ordered Mg0.5Zn0.5O in P3m1, -1.5% biaxial strain in the (0001) plane / rigid-ion Morse (force field) / volume: 11.7 Å³/atom